Calculated properties

formula & space group & case & method & result \\
\hline
monoclinic O6TiZr2 & C2/c & - & r2SCAN & density 4.51 g/cm³; energy above competing phases 54 meV/atom; cohesive energy 7.23 eV/atom \\
Mg2Cd3S5 & Imm2 & - & r2SCAN+rVV10 & energy of formation -1.1 eV per atom \\
triclinic HfS6Se6Th2Zr3 & P1 & - & r2SCAN+rVV10 & net moment 0.0 μB per atom \\
rhombohedral Hg4InSbSe4 & R3m & start: HSE06 & G0W0 from HSE06 with spin-orbit coupling & margin of the class by G0W0 0.30 eV; inversion energy by G0W0 (negative if inverted) -0.30 eV; lasting inversion energy by G0W0 -0.30 eV \\
orthorhombic GeMnMo & Pnma & - & r2SCAN & density 8.48 g/cm³; energy above competing phases 44 meV/atom; cohesive energy 4.37 eV/atom; states at Fermi level 0.40 per eV per atom \\
triclinic CsGeH3N2O3Rb4 & P-1 & - & B3LYP & volume 20 Å³ per atom \\
NbMoO4 & I41md & - & r2SCAN+U & density 5.82 g/cm³; energy above competing phases -43 meV/atom \\
cubic AuHfIn & F-43m & - & r2SCAN & density 12.30 g/cm³; energy above competing phases -56 meV/atom; cohesive energy 4.59 eV/atom \\
rhombohedral InReS3 & R3 & - & r2SCAN+rVV10 & calculated band gap 0.5 eV \\
SrRu2O4 & I41/amd & - & r2SCAN & density 6.80 g/cm³; energy above competing phases 184 meV/atom; cohesive energy 5.22 eV/atom; states at Fermi level 0.34 per eV per atom \\
monoclinic F8O17P6Zr3 & P21/m & (100) facet & r2SCAN+rVV10 & surface energy 0.1 J/m² \\
tetragonal BFeGa & I41/amd & - & r2SCAN & net moment 0.0 μB per atom \\